Formula  Symmetry  Case  Theory  Remark  Zero-phonon transition energy for electron capture by the q = 0 defect [eV]  Lattice reorganization energy λ (e⁻ capture, initial q = 0) [eV]  Average phonon energy for electron capture in charge state 0 [meV]  Lower-bound estimate of the Huang–Rhys parameter S for electron trapping in charge state 0  Classical NMP barrier (e⁻ capture, initial charge state 0) [eV]  Luminescence band width at 300 K for capture of an electron by the defect with charge 0 [eV]
ZnInGaO4  R3m  Ca on Ga's site  r2SCAN with HSE06 band edges + a polaron self-interaction correction  this method missed its lab check on levels  2.16  0.82  49  16.7  0.56  0.55